Simulation summary

* orthorhombic Fe₄O₃F₅ in Amm2, no. 38: r²SCAN largest spin moment on one atom 4.051 μB
* cubic Co₆LaNaO₈ in Pm-3, no. 200: PBE+U largest spin moment on one atom 2.620 μB